Computed values

[r2SCAN+U] Ba2Cu2O10PtSrY2 (C2/m): phonon mean free path at 50% cumulative lattice thermal conductivity at 300 K (BTE, r2SCAN+U) = 23.7 nm, r2SCAN+U BTE 4ph share of heat-carrying phonon scattering at T = 300 K = 6.9 %
[r2SCAN+U] KFePtO4 (P-1): phonon mean free path at 50% cumulative lattice thermal conductivity at 300 K (BTE, r2SCAN+U) = 37.9 nm, r2SCAN+U BTE 4ph share of heat-carrying phonon scattering at T = 300 K = 9.1 %
[r2SCAN+U] barium cadmium cobalt oxide (Ba3CdCo2O6) (Pnma): phonon mean free path at 50% cumulative lattice thermal conductivity at 300 K (BTE, r2SCAN+U) = 15.6 nm, r2SCAN+U BTE 4ph share of heat-carrying phonon scattering at T = 300 K = 17.0 %
[r2SCAN+U] iron niobium oxide (FeNbO4) (C2/m): phonon mean free path at 50% cumulative lattice thermal conductivity at 300 K (BTE, r2SCAN+U) = 48.8 nm, r2SCAN+U BTE 4ph share of heat-carrying phonon scattering at T = 300 K = 6.5 %
[r2SCAN+U] Mg3VO4 (P2/c): phonon mean free path at 50% cumulative lattice thermal conductivity at 300 K (BTE, r2SCAN+U) = 43.8 nm, r2SCAN+U BTE 4ph share of heat-carrying phonon scattering at T = 300 K = 5.6 %, gain in phonon thermal conductivity at 300 K with a single isotope per element (r2SCAN with a Hubbard U) = 4.4 %
[r2SCAN+U] MgMnTeO6 (P312): phonon mean free path at 50% cumulative lattice thermal conductivity at 300 K (BTE, r2SCAN+U) = 49.7 nm, r2SCAN+U BTE 4ph share of heat-carrying phonon scattering at T = 300 K = 4.2 %
[r2SCAN+U] BaCoO6Te (P312): phonon mean free path at 50% cumulative lattice thermal conductivity at 300 K (BTE, r2SCAN+U) = 27.4 nm, r2SCAN+U BTE 4ph share of heat-carrying phonon scattering at T = 300 K = 3.0 %
[r2SCAN+U] silver copper oxide (AgCuO2) (C2/m): phonon mean free path at 50% cumulative lattice thermal conductivity at 300 K (BTE, r2SCAN+U) = 12.5 nm, r2SCAN+U BTE 4ph share of heat-carrying phonon scattering at T = 300 K = 16.6 %
[r2SCAN+U] CdNi4O16Pd2Pt2Zn3 (Pmm2): phonon mean free path at 50% cumulative lattice thermal conductivity at 300 K (BTE, r2SCAN+U) = 151.5 nm, r2SCAN+U BTE 4ph share of heat-carrying phonon scattering at T = 300 K = 4.8 %, proportion of r2SCAN+U κ_lat remaining with grain-boundary scattering in 50 nm grains at 300 K = 33 %
[r2SCAN+U] Ni2O12S3 (R-3): phonon mean free path at 50% cumulative lattice thermal conductivity at 300 K (BTE, r2SCAN+U) = 29.2 nm, r2SCAN+U BTE 4ph share of heat-carrying phonon scattering at T = 300 K = 18.5 %
[r2SCAN+U] Cr2TiV2O10 (Pc): phonon mean free path at 50% cumulative lattice thermal conductivity at 300 K (BTE, r2SCAN+U) = 51.3 nm, r2SCAN+U BTE 4ph share of heat-carrying phonon scattering at T = 300 K = 4.9 %
[r2SCAN+U] BMoO3 (P6_3/m): phonon mean free path at 50% cumulative lattice thermal conductivity at 300 K (BTE, r2SCAN+U) = 72.4 nm, r2SCAN+U BTE 4ph share of heat-carrying phonon scattering at T = 300 K = 13.9 %
[r2SCAN+U] lanthanum vanadium oxide (La3VO6) (Cmc2_1): phonon mean free path at 50% cumulative lattice thermal conductivity at 300 K (BTE, r2SCAN+U) = 34.6 nm, r2SCAN+U BTE 4ph share of heat-carrying phonon scattering at T = 300 K = 7.8 %
[r2SCAN+U] Mg15CoO16 (P4/mmm): phonon mean free path at 50% cumulative lattice thermal conductivity at 300 K (BTE, r2SCAN+U) = 185.0 nm, gain in phonon thermal conductivity at 300 K with a single isotope per element (r2SCAN with a Hubbard U) = 5.2 %
[r2SCAN+U] BaCu2O10PtSr2Y2 (Cm): phonon mean free path at 50% cumulative lattice thermal conductivity at 300 K (BTE, r2SCAN+U) = 14.9 nm, r2SCAN+U BTE 4ph share of heat-carrying phonon scattering at T = 300 K = 12.2 %
[r2SCAN+U] double perovskite Ca2FeWO6 (P21/c): phonon mean free path at 50% cumulative lattice thermal conductivity at 300 K (BTE, r2SCAN+U) = 20.8 nm, r2SCAN+U BTE 4ph share of heat-carrying phonon scattering at T = 300 K = 5.6 %
[r2SCAN+U] FeSbO4 (P21/c): phonon mean free path at 50% cumulative lattice thermal conductivity at 300 K (BTE, r2SCAN+U) = 55.1 nm, r2SCAN+U BTE 4ph share of heat-carrying phonon scattering at T = 300 K = 3.6 %
[r2SCAN+U] (VO)2P2O7 (Pbcn): phonon mean free path at 50% cumulative lattice thermal conductivity at 300 K (BTE, r2SCAN+U) = 59.1 nm, r2SCAN+U BTE 4ph share of heat-carrying phonon scattering at T = 300 K = 8.5 %
[r2SCAN+U] copper tantalum oxide (Cu2Ta4O11) (P2/c): phonon mean free path at 50% cumulative lattice thermal conductivity at 300 K (BTE, r2SCAN+U) = 3.9 nm, average lattice thermal conductivity of the isotopically pure crystal at 300 K (BTE, r2SCAN+U) = 1.57 W/m·K, r2SCAN+U BTE 4ph share of heat-carrying phonon scattering at T = 300 K = 21.2 %
[r2SCAN+U] Bi2Fe4O9 (Pbam): phonon mean free path at 50% cumulative lattice thermal conductivity at 300 K (BTE, r2SCAN+U) = 67.3 nm, r2SCAN+U BTE 4ph share of heat-carrying phonon scattering at T = 300 K = 13.0 %